Simulation summary

Crystal, Symmetry, System, Functional, Result
Mo4 N2 P1 Sn1, P-6m2, -, vdW-DF3-opt1, volume 13.8 Å3/atom
AlN, F-43m, +1.12% shear strain between [110] and [001], PBEsol, strain-induced change in total energy 0.737 meV/atom; τ 2.008 GPa